| compound | system | theory | remark | stable charge across the gap of amorphous In3GaZn2O8 [e] |
|---|---|---|---|---|
| O vacancy in the vicinity of the a-In$_3$GaZn$_2$O$_8$/a-Al$_2$O$_3$ interface | d = 1.4 Å from interface 2 into a-In$_3$GaZn$_2$O$_8$, first shell 1 Ga / 2 In / 1 Zn | r2SCAN | one site in one model; shallow levels aren't counted; a lower structure may be missing | 2 |
| oxygen-vacancy–chlorine complex near the interface of an amorphous HfO$_2$ film on amorphous In$_3$GaZn$_2$O$_8$ | 0.5 Å into the a-In$_3$GaZn$_2$O$_8$ from interface 1 | r2SCAN | one site in one model; shallow levels aren't counted | 1 |